AuMnC2O6 (R-3) by DFT-LDA -> mean density of states in a window of roughly ±0.2 eV centred on EF 0.401 states/eV per atom, spin polarisation in the vicinity of the Fermi level 99.99 %, maximum local spin moment 3.648 μB
CrIr3 (Pm-3m) by MS2 -> mean density of states in a window of roughly ±0.2 eV centred on EF 0.656 states/eV per atom, avg. Fermi velocity vF 5.762 10⁵ m/s, spin polarisation in the vicinity of the Fermi level 39.26 %, maximum local spin moment 1.918 μB